With rev-vdW-DF2, we obtain for SiHF2 adsorbed on Si/Ti-terminated Ti5Si3(0001) (remark: the program warned about an electronic state) a minimum adsorbate–surface Si–Ti distance of 2.50 Å, a minimum adsorbate–surface H–Ti distance of 1.99 Å, a minimum adsorbate–surface F–Ti distance of 2.25 Å, a longest F–Si bond in the adsorbed species of 1.69 Å and an intra-adsorbate Si–H bond length of 1.58 Å.